Sn on Zn's site near the interface of amorphous Al2O3 on ZnO(11-20), distance from interface 1 into the ZnO: 2.3 Å by hybrid DFT (HSE06) (remark: one site in one model; shallow levels aren't counted) → stable charge from the valence band maximum to the conduction band minimum of ZnO 2 e